Simulation summary

zinc oxide, vacancy-nitrogen pair (V_O–N_O), charge +1, atom: O with 4 Zn at 1.89 to 2.02 Å, 3.2 Å from the defect; r2SCAN ΔSCF (remark: such values missed their lab check); O 1s core-level shift relative to the perfect crystal: 0.63 eV; O 1s BE shift due to initial-state effects, relative to the perfect lattice: 0.68 eV; final-state relaxation contribution to the O 1s BE shift from the perfect-lattice value: -0.05 eV
InGaZnO4 (amorphous, low density, 5.53 g/cm³), O atom (neighbours Ga at 1.82 Å (which has 4 O), Zn at 2.02 Å (5 O), In at 2.08 Å (5 O); 2.38 Å from the defect) at an O vacancy (charge +2; the missing O was bonded to 1 In and 2 Ga; nearest metals In at 2.3 Å, Ga at 2.5 Å, Zn at 2.9 Å, Ga at 3.1 Å and Ga at 3.5 Å); LAK ΔSCF on r2SCAN geometries (remark: not checked against measurements; a learned potential made the glass; without the cell's charged background, about 0.2 eV higher per unit of positive charge); ΔBE(O 1s) relative to the O mean in the defect-free film: 0.49 eV
amorphous SiO2 bearing 4.1 silicon-bound CH3 groups per square nanometer, O atom (in O2; bonded to O, and to Si of the surface) of reacted O3 (split into CH3O (with CH3 from the slab, with no bond to the surface) and O2 (on C and Si)), coverage 0.69 per nm²; PBEsol ΔSCF on r2SCAN+rVV10 geometries (remark: not checked against measurements; one small patch, and a learned potential made the glass; other products may be lower); O 1s core-level shift (CLS) from O bonded to O in the free O3 molecule: -3.68 eV
a-InGaZnO (In:Ga:Zn = 5:1:6), O atom (of those within 4 Å) whose 1s level changes most at interstitial H (charge -1); LAK ΔSCF on r2SCAN geometries (remark: not checked against measurements; a learned potential made the glass; without the cell's charged background, about 0.2 eV higher per unit of positive charge; some sites include a lasting rearrangement of the glass; most sites probably have a lower form); O 1s core-level shift (CLS) averaged over 16 sites and referenced to the mean O binding energy in the defect-free film: -0.13 eV; O 1s BE shift vs. the defect-free film's O mean (lowest of 16 sites): -0.79 eV; O 1s core-level shift (CLS) from the mean O 1s BE of the defect-free film, maximum across 16 sites: 0.67 eV; ΔEB(O 1s) averaged over the 3 sites with a first coordination shell of 2 In and 2 Zn, measured from the mean O value in the film without defects: -0.30 eV; ΔEB(O 1s) averaged over the 3 sites with a first coordination shell of 1 In and 3 Zn, measured from the mean O value in the film without defects: -0.22 eV
a-InGaZnO (In:Ga:Zn = 2:2:1), O atom (neighbours Ga at 1.82 Å (which has 4 O), Ga at 1.86 Å (4 O), In at 2.16 Å (4 O); 2.82 Å from the defect) at interstitial H (charge -1; as H on metal; nearest metals In at 1.7 Å, Ga at 2.5 Å, Ga at 2.6 Å, Zn at 3.2 Å and Ga at 3.3 Å); r2SCAN ΔSCF (remark: not checked against measurements; a learned potential made the glass; usually not the lowest form at this charge; includes a lasting rearrangement of the glass; without the cell's charged background, about 0.2 eV higher per unit of positive charge); ΔBE(O 1s) relative to the O mean in the defect-free film: 0.01 eV
bare RuAl(110), O atom (in C6H15O3Si; bonded to C and Si) of reacted Si(OEt)4 (split into C6H15O3Si (on Al and Ru) and C2H5O (on Al and Ru)), coverage 1.00 per nm²; r2SCAN ΔSCF on r2SCAN+rVV10 geometries (remark: not checked against measurements; other products may be lower; the hole is probably overscreened in this small cell); core-level O 1s binding-energy shift (relative to O bonded to C and Si in gaseous Si(OEt)4, after adding the adsorbate-free surface's work function): -0.70 eV; final-state (screening) part of the O 1s shift (relative to O bonded to C and Si in gaseous Si(OEt)4, after adding the adsorbate-free surface's work function): -1.99 eV
a-InGaZnO (In:Ga:Zn = 2:1:2), O atom (neighbours Zn at 1.99 Å (which has 4 O), In at 2.05 Å (4 O), In at 2.12 Å (5 O), Zn at 2.12 Å (4 O); 3.0 Å from the defect) at an O vacancy (charge 0; the missing O was bonded to 1 In, 1 Ga and 1 Zn; nearest metals Ga at 1.6 Å, Zn at 1.6 Å, In at 2.0 Å, In at 3.5 Å and Ga at 3.6 Å); LAK ΔSCF on r2SCAN geometries (remark: not checked against measurements; a learned potential made the glass); ΔBE(O 1s) relative to the O mean in the defect-free film: -0.32 eV
a-In-Ga-O (cation ratio In:Ga = 1:5), O atom (neighbours Ga at 1.80 Å (which has 4 O), Ga at 1.80 Å (4 O); 2.68 Å from the defect) at an O vacancy holding one H (charge -1; as H on metal; the missing O was bonded to 3 Ga; nearest metals Ga at 1.6 Å, In at 1.8 Å, Ga at 2.1 Å, Ga at 3.1 Å and Ga at 3.4 Å); HSE06 ΔSCF on r2SCAN geometries (remark: not checked against measurements; a learned potential made the glass; metals trap two of the electrons, and in HSE06 such forms are almost never as stable as charge +1; without the cell's charged background, about 0.2 eV higher per unit of positive charge); ΔBE(O 1s) relative to the O mean in the defect-free film: -0.92 eV
Al2O3/Ge(001), O atom (bonded to 2 Ge at 1.78 to 1.80 Å with an angle of 136°; 0.2 Å into the amorphous Al2O3 from the interface) in a stack; r2SCAN ΔSCF on HSE06 geometries (remark: atoms' shifts narrowly missed their lab check; one small model of the interface); core-level shift (CLS) of O 1s from its mean binding energy at interior sites of the amorphous Al2O3: -0.87 eV
monoclinic HfO2(010) between TiN(001) electrodes, O atom (bonded to 2 Hf at 1.95 to 1.97 Å with an angle of 108°; 2.7 Å from the defect's centre; 4.3 Å into the monoclinic HfO2(010) from the electrode's outer plane) at interstitial O (2.1 Å into the monoclinic HfO2(010) from the electrode's outer plane) in a stack; PBEsol ΔSCF on r2SCAN geometries (remark: atoms' shifts narrowly missed their lab check; one small model of the interface; the stack has a lower, rebuilt form; includes a wider rearrangement of the stack; atoms move off their sites; the shift's zero is unsure by a few tenths of an eV); binding-energy shift of the O 1s photoelectron line from its mean position in defect-free m-HfO2(010) at 3–5.5 Å from the metal: -1.14 eV; initial-state component of the O 1s CLS vs. the mean line in pristine m-HfO2(010) at 3–5.5 Å from the metal: -1.09 eV; final-state relaxation contribution to the O 1s binding energy shift relative to the average for atoms 3 to 5.5 Å from the metal in pristine monoclinic HfO2(010): -0.05 eV
F–Si(100)(2×1) with one Si–F bond per dimer atom, O atom (in C2H4O2; bonded to C, and to Si of the surface) of reacted acetic acid (inserted into a surface Si-Si bond), coverage 0.85 per nm²; HSE06 ΔSCF on r2SCAN+rVV10 geometries (remark: not checked against measurements; other products may be lower); ΔBE(O 1s) vs. O bonded to C in AcOH(g): -0.15 eV
4H-silicon carbide [P63mc, #186], oxygen-oxygen pair (O_i–O_C), 4H polytype, charge 0, on the C site with 4 Si at 1.89 Å, atom: O with 2 Si at 1.62 Å, part of the defect, the lower in binding energy of 2 such; PBEsol ΔSCF on r2SCAN geometries (remark: such values missed their lab check); O 1s XPS chemical shift vs. O on the C site (q = +2): -3.11 eV
a-InGaZnO (In:Ga:Zn = 2:1:1), O atom (neighbours Zn at 1.97 Å (which has 4 O), In at 2.13 Å (5 O), In at 2.19 Å (5 O), In at 2.22 Å (5 O)), defect-free, quenched sample 1; HSE06 ΔSCF on r2SCAN geometries (remark: not checked against measurements; a learned potential made the glass); ΔBE(O 1s) relative to the O mean in the defect-free film: 0.47 eV
(100)-oriented orthorhombic HfO2 on amorphous Al2O3, O atom (bonded to 2 Al at 1.83 to 1.98 Å and 2 Hf at 2.12 to 2.25 Å; at the interface) in a stack; r2SCAN ΔSCF on HSE06 geometries (remark: atoms' shifts narrowly missed their lab check; one small model of the interface); O 1s photoelectron peak shift in binding energy, zeroed at the mean line within the orthorhombic HfO2 film: 0.91 eV
HfO2/N-incorporated SiO2 on (001) silicon, O atom (bonded to 2 Si at 1.65 to 1.67 Å with an angle of 145°; 3.5 Å from the defect's centre; 1.2 Å into the amorphous SiO2 from the Si/SiO2 interface at the channel's lower face) at a Si dangling bond (backed by three Si) (charge +1; 0.8 Å into the Si from the Si/SiO2 interface at the channel's lower face) in a stack; r2SCAN ΔSCF on HSE06 geometries (remark: atoms' shifts narrowly missed their lab check; one small model of the interface); O 1s core-level shift (CLS) referenced to the same atom in the defect-free cell: -0.10 eV
bare, unpassivated (10-10) AlN, O atom (bonded to H and C, and to Al of the surface) of intact adsorbed acetylacetone (enol), coverage 1.08 per nm²; HSE06 ΔSCF on r2SCAN+rVV10 geometries (remark: not checked against measurements; at best metastable, as a reacted form is lower); core-level O 1s binding-energy shift (relative to O bonded to H and C in gaseous Hacac): 0.21 eV
a-InGaZnO (In:Ga:Zn = 3:1:2), O atom (of those within 4 Å) whose 1s level changes most at interstitial H (charge -1); HSE06 ΔSCF on r2SCAN geometries (remark: not checked against measurements; a learned potential made the glass; without the cell's charged background, about 0.2 eV higher per unit of positive charge; some sites aren't minima in HSE06; some sites include a lasting rearrangement of the glass; most sites probably have a lower form); O 1s core-level shift (CLS) averaged over 22 sites and referenced to the mean O binding energy in the defect-free film: -0.28 eV; O 1s BE shift vs. the defect-free film's O mean (lowest of 22 sites): -0.86 eV; O 1s core-level shift (CLS) from the mean O 1s BE of the defect-free film, maximum across 22 sites: 0.19 eV; ΔEB(O 1s) averaged over the 7 sites with a first coordination shell of 2 In and 1 Ga, measured from the mean O value in the film without defects: -0.16 eV; ΔEB(O 1s) averaged over the 4 sites with a first coordination shell of 2 In and 1 Zn, measured from the mean O value in the film without defects: -0.55 eV
α-Al2O3 [R-3c], P on Al's site, charge +2, atom: O with 1 P at 1.69 Å and 3 Al at 1.96 to 2.24 Å, 1.7 Å from the defect; HSE06 ΔSCF on r2SCAN geometries (remark: such values missed their lab check); O 1s core-level shift relative to the perfect crystal: 1.69 eV
non-crystalline SiO2 layer over a non-crystalline InGaZnO4 underlayer, O atom (bonded to 1 Ga at 1.86 Å and 2 In at 2.15 to 2.34 Å; 2.8 Å from the defect's centre; 1.6 Å into the amorphous InGaZnO4 from the interface) at an O vacancy with added H (charge +1; 0.4 Å into the amorphous SiO2 from the interface) in a stack; r2SCAN ΔSCF on HSE06 geometries (remark: atoms' shifts narrowly missed their lab check; one small model of the interface); core-level shift (CLS) of O 1s from its mean binding energy inside the pristine (defect-free) amorphous InGaZnO4: 0.14 eV
amorphous HfO2 between TaN(001) electrodes with 4.8 more O per nm², O atom (bonded to 2 Ta at 2.16 to 2.23 Å and 2 Hf at 2.22 to 2.31 Å; 1.8 Å from the defect's centre; 1.9 Å into the amorphous HfO2 from the electrode's outer plane) at an O vacancy (2.0 Å into the amorphous HfO2 from the electrode's outer plane) in a stack; PBEsol ΔSCF on r2SCAN geometries (remark: atoms' shifts narrowly missed their lab check; one small model of the interface; the stack has a lower, rebuilt form; includes a wider rearrangement of the stack; atoms move off their sites; a lower structure may be missing); O 1s core-level shift (CLS) referenced to the same atom in the defect-free cell: 0.10 eV; initial-state part of the defect-induced O 1s BE shift (same atom, with vs. without the defect): 0.28 eV; O 1s ΔBE, final-state part (with defect minus without, same atom): -0.18 eV
bare, unpassivated (110) NiAl, O atom (bonded to H and C, and to Al of the surface) of intact adsorbed MeOH, coverage 1.08 per nm²; PBEsol ΔSCF on r2SCAN+rVV10 geometries (remark: not checked against measurements); core-level O 1s binding-energy shift (relative to O bonded to H and C in gaseous MeOH, after adding the adsorbate-free surface's work function): -0.47 eV
a-InGaZnO (In:Ga:Zn = 2:3:1), O atom (neighbours Ga at 1.87 Å (which has 4 O), In at 2.15 Å (5 O), In at 2.18 Å (6 O); 2.6 Å from the defect) at an O vacancy (charge +2; the missing O was bonded to 1 In and 2 Ga; nearest metals Ga at 2.2 Å, In at 2.3 Å, Ga at 2.4 Å, Ga at 3.4 Å and Zn at 3.5 Å); r2SCAN ΔSCF (remark: not checked against measurements; a learned potential made the glass; without the cell's charged background, about 0.2 eV higher per unit of positive charge); ΔBE(O 1s) relative to the O mean in the defect-free film: 0.03 eV
SiO2 on Si(001) (model 3), O atom (bonded to 2 Si at 1.63 to 1.65 Å with an angle of 133°; 3.0 Å from the defect's centre; 1.4 Å into the amorphous SiO2 from the interface) at a Si dangling bond (backed by three Si, a centre of the Pb family) with P in place of the Si (charge 0; 0.8 Å into the Si from the interface) in a stack; r2SCAN ΔSCF on HSE06 geometries (remark: atoms' shifts narrowly missed their lab check; one small model of the interface); core-level shift (CLS) of O 1s from its mean binding energy inside the pristine (defect-free) amorphous SiO2: -0.79 eV
Mo(110), with half a layer of O in threefold hollows (2×1), O atom (bonded to C, and to 3 Mo of the surface) of intact adsorbed hexafluoroacetylacetone (enol), coverage 0.89 per nm²; r2SCAN ΔSCF on r2SCAN+rVV10 geometries (remark: not checked against measurements; at best metastable, as a reacted form is lower); core-level O 1s binding-energy shift (relative to O bonded to C in gaseous Hhfac, after adding the adsorbate-free surface's work function): -1.60 eV; initial-state part of the O 1s shift (relative to O bonded to C in gaseous Hhfac, after adding the adsorbate-free surface's work function): 1.25 eV; final-state (screening) part of the O 1s shift (relative to O bonded to C in gaseous Hhfac, after adding the adsorbate-free surface's work function): -2.85 eV
Si-terminated bare CoSi2(111) surface (outermost trilayer Si-Co-Si), O atom (bonded to S) of intact adsorbed SOCl2, coverage 0.91 per nm²; PBEsol ΔSCF on r2SCAN+rVV10 geometries (remark: not checked against measurements; at best metastable, as a reacted form is lower); O 1s binding energy shift relative to O bonded to S in gas-phase SOCl2 (work function of the adsorbate-free surface added): -3.23 eV
hydroxylated monoclinic HfO2(-111) surface (2.3 terminal OH/nm², 2.3 bridging OH/nm²), O atom (in C2H7OSi; bonded to H and Si, and to Hf of the surface) of the adsorbed product of the step O-SiMe2(NMe2)* + H2O → O-SiMe2(OH)* + HNMe2 (earlier: SiMe2(NMe2)2 binds at O-H and loses NMe2 as HNMe2), coverage 0.76 per nm²; HSE06 ΔSCF on r2SCAN+rVV10 geometries (remark: not checked against measurements; the product may have lower forms); O 1s binding energy shift relative to O bonded to 2 H in gas-phase H2O: -1.66 eV
bare, unpassivated (110) GaAs, O atom (bonded to H and C, and to Ga of the surface) of intact adsorbed EtOH, coverage 0.74 per nm²; r2SCAN ΔSCF on r2SCAN+rVV10 geometries (remark: not checked against measurements); core-level O 1s binding-energy shift (relative to O bonded to H and C in gaseous EtOH): -0.36 eV; initial-state part of the O 1s shift (relative to O bonded to H and C in gaseous EtOH): 2.39 eV; final-state (screening) part of the O 1s shift (relative to O bonded to H and C in gaseous EtOH): -2.75 eV
W(110)–amorphous HfO2–W(110) junction with O added at an areal density of 6.2 nm⁻², O atom (bonded to 3 Hf at 2.02 to 2.07 Å; 4.0 Å into the amorphous HfO2 from the electrode's outer plane) in a stack; LAK ΔSCF on r2SCAN geometries (remark: atoms' shifts narrowly missed their lab check; one small model of the interface; the stack has a lower, rebuilt form; the shift's zero is unsure by a few tenths of an eV); O 1s binding energy shift relative to the average in amorphous HfO2 at 3 to 5.5 Å from the metal: 0.09 eV
a-InGaZnO (In:Ga:Zn = 4:1:1), random atom, defect-free; LAK ΔSCF on r2SCAN geometries (remark: not checked against measurements; a learned potential made the glass); O 1s core-level shift (CLS) averaged over 32 sites and referenced to the mean O binding energy in the defect-free film: 0.02 eV; O 1s BE shift vs. the defect-free film's O mean (lowest of 32 sites): -0.47 eV; O 1s core-level shift (CLS) from the mean O 1s BE of the defect-free film, maximum across 32 sites: 0.89 eV; 1σ width of the O 1s core-level shift (CLS) distribution for 32 sites: 0.33 eV; ΔEB(O 1s) averaged over the 7 sites with a first coordination shell of 2 In and 1 Ga, measured from the mean O value in the film without defects: 0.01 eV; site-averaged O 1s CLS in 2 In + 1 Ga + 1 Zn coordination (3 sites, site BE minus mean O BE in the defect-free film): 0.34 eV
a-InGaZnO (In:Ga:Zn = 1:3:2), O atom (neighbours Ga at 1.86 Å (which has 4 O), Ga at 1.88 Å (4 O), Ga at 1.89 Å (4 O)), defect-free, quenched sample 4; r2SCAN ΔSCF (remark: not checked against measurements; a learned potential made the glass); ΔBE(O 1s) relative to the O mean in the defect-free film: 0.94 eV
HfO2/Si(001), O atom (bonded to 3 Hf at 2.03 to 2.16 Å; 7.2 Å into the amorphous HfO2 from the interface) in a stack; r2SCAN ΔSCF on HSE06 geometries (remark: atoms' shifts narrowly missed their lab check; one small model of the interface); core-level shift (CLS) of O 1s from its mean binding energy at interior sites of the amorphous HfO2: -0.22 eV
SiO2/Si3N4 stack, O atom (bonded to 2 Si at 1.67 Å and 1 Na at 2.37 Å; bonded to the added Na; 4.3 Å into the amorphous SiO2 from the interface) at interstitial Na (charge +1; 2.9 Å into the amorphous SiO2 from the interface) in a stack; PBEsol ΔSCF on HSE06 geometries (remark: atoms' shifts narrowly missed their lab check; one small model of the interface); O 1s core-level shift (CLS) referenced to the same atom in the defect-free cell: 1.04 eV; initial-state part of the defect-induced O 1s BE shift (same atom, with vs. without the defect): 1.13 eV; O 1s ΔBE, final-state part (with defect minus without, same atom): -0.09 eV